Calculated properties

Within DFT (r2SCAN), tetragonal CaNi2Nb2O7 [I4/mmm] is found to have a magnetic moment per atom of 0.21 Bohr magnetons per atom.
Within DFT (PBEsol), cubic ordered Nb3In0.5Ga0.5 [Pm-3] is found to have a density of 8.822 g cm⁻³, a ⟨dNN⟩ of 2.615 Å, a unit cell dimension a of 5.188 Å and a ⟨dNN⟩ (Ga site, 12-fold coordination) of 2.884 Å.
Within DFT (PBE), trigonal Ti3Ta3Al2C4 [P-3m1] ((11-20) biaxial strain, ε = +1.6%) is found to have a lattice constant c of 19.24 Å, a density of 8.124 g cm⁻³, a ⟨dNN⟩ of 2.282 Å, a minimum first-shell distance around C of 2.089 Å, a maximum first-shell C–neighbour separation r_max of 2.248 Å and an ε⊥ (normal to the (11-20) plane) of -0.741 %.
Within HSE03, an isolated sheet of ScBCO (same cell size and shape as InBCO) (remark: doubtful) is found to have an electron affinity (EA) of 3.84 eV.
Within DFT (PBEsol), orthorhombic TiWAl2 [Cmmm] is found to have a ΔHf of -0.21 eV per atom.
Within PBE+D3(BJ), Hf2TiSnS8 [Cm] (+3% biaxial strain in the (100) plane, other dimensions held) is found to have a harmonic mean of the directional hole effective masses of 0.751 m₀, an E_strain of 17.92 meV per atom and an average in-plane stress (σxx + σyy)/2 (tensile > 0) of 4.398 GPa.
Within hybrid DFT (HSE06), tetragonal Ba3HfTi2O9 [P4mm] is found to have a computed direct band gap of 3.404 eV.
monoclinic BaBiO3 [C2/m] was studied in DFT (PBEsol), where its ΔHf equals -1.89 eV per atom.
Within PET-OMAD-S (machine-learned potential), monoclinic Ta2TiVC4 [P2/m] is found to have an incompressibility of 282 GPa.
CdMgSSe [P3m1] (-0.75% biaxial strain in the (0001) plane) was studied in DFT (PBEsol), where its E_strain equals 0.807 meV per atom and its average in-plane stress (σxx + σyy)/2 (tensile > 0) equals -0.651 GPa.
Within DFT (PBE), tetragonal ScSbO4 [P-4m2] is found to have a computed E_gap of 0.00 eV.
Within PBE+D3(BJ), pyrite-type RuSe2 is found to have a computed direct band gap of 0.599 eV.
NaP2BiSe6 [P21] (+1% biaxial strain in the (001) plane) was studied in DFT (PBE), where its electron effective mass equals 1.13 m₀.
Within PET-OMat-S (machine-learned potential), monoclinic GaB4P5 [Cm] is found to have an incompressibility of 128 GPa.
HfSiO4 [R-3m] (+1.5% biaxial strain in the (0001) plane) was studied in DFT (r2SCAN), where its computed E_gap equals 5.27 eV. Experimentally, unstrained HfSiO4 (amorphous) has a band gap of 6.0 eV.
monoclinic Pt5CoSi2Ge [Pm] was studied in DFT (PBEsol), where its density of electronic states g(E) within roughly 0.2 eV on either side of the Fermi level equals 0.546 states/eV per atom, its spin polarization near the Fermi level equals -29.29 % and its largest single-site spin moment (m_max) equals 0.405 μB.